Computed values

Ru(C2H5)Cp adsorbed on Ru(10-11) was studied in rev-vdW-DF2, where its shortest bond from adsorbate Ru to surface Ru equals 2.36 Å, its nearest surface Ru distance from adsorbate C equals 2.16 Å, its length of the longest Ru-C bond within the adsorbed species equals 2.25 Å and its longest carbon-carbon bond length in the adsorbate equals 1.53 Å.